Calculated properties

According to r²SCAN, zincblende MgSe (F-43m, #216) (+1.2% biaxial strain in the (111) plane) has an energy relative to the unstrained structure of 2.142 meV per atom and a mean in-plane stress (negative in compression) of 1.076 GPa. According to SevenNet-0 (machine-learned potential), AlB2-type ScB2 (+1.5% uniaxial strain along [0001]) has an energy relative to the unstrained structure of 1.144 meV per atom and a stress along the uniaxial loading direction (positive for tension) of 2.410 GPa. At the MACE-MPA-0 (machine-learned potential) level, tetragonal MoMnFeAl (P4mm, #99) (+3.6% biaxial strain in the (100) plane, other dimensions held) shows an energy relative to the unstrained structure of 33.77 meV per atom and a mean in-plane stress (negative in compression) of 10.82 GPa. At the r²SCAN level, Ga4PAsSb2 (Pmm2) (+0.75% uniaxial strain along [010]) shows an energy relative to the unstrained structure of 0.461 meV per atom and a stress along the uniaxial loading direction (positive for tension) of 0.790 GPa. At the PET-OMAD-S (machine-learned potential) level, monoclinic Ba2Rh2Si3Ge3 (C2, #5) (-2.25% uniaxial strain along [001], other dimensions held) shows an energy relative to the unstrained structure of 4.658 meV per atom and a stress along the uniaxial loading direction (positive for tension) of -3.434 GPa. At the PET-OMAD-S (machine-learned potential) level, tetragonal Cu3AsSe4 (I-42m, #121) (+1.6% uniaxial strain along [001]) shows an energy relative to the unstrained structure of 0.628 meV per atom and a stress along the uniaxial loading direction (positive for tension) of 0.620 GPa. At the DFT-LDA level, Cd5SSe3Te (R3m) (+2.4% uniaxial strain along [11-20], other dimensions held) shows an energy relative to the unstrained structure of 4.067 meV per atom and a stress along the uniaxial loading direction (positive for tension) of 1.972 GPa. According to PET-OMat-S (machine-learned potential), trigonal SrCa2F6 (P-31m, #162) (+0.8% biaxial strain in the (0001) plane) has an energy relative to the unstrained structure of 0.504 meV per atom and a mean in-plane stress (negative in compression) of 0.580 GPa. According to GGA-PBEsol, tetragonal Ba2BeN2 (I4/mmm, #139) (+1.5% uniaxial strain along [100]) has an energy relative to the unstrained structure of 1.109 meV per atom and a stress along the uniaxial loading direction (positive for tension) of 1.271 GPa. At the r²SCAN level, monoclinic Cu2Al2S3Te (C2, #5) (+0.75% biaxial strain in the (100) plane) shows an energy relative to the unstrained structure of 0.641 meV per atom and a mean in-plane stress (negative in compression) of 0.655 GPa. According to GGA-PBEsol, monoclinic Cd2HgSeTe2 (Cm, #8) (+3.38% shear strain between [001] and [010]) has an energy relative to the unstrained structure of 2.243 meV per atom and a stress in shear of 0.680 GPa. According to GGA-PBEsol, YNbN2 (P63/mmc) (+4.5% biaxial strain in the (0001) plane, other dimensions held) has an energy relative to the unstrained structure of 81.55 meV per atom and a mean in-plane stress (negative in compression) of 22.18 GPa.